Simulation summary

| Formula | Space group | Functional | Bulk modulus [GPa] |
|---|---|---|---|
| MnCo3B4 | Pm | r2SCAN meta-GGA | 269 |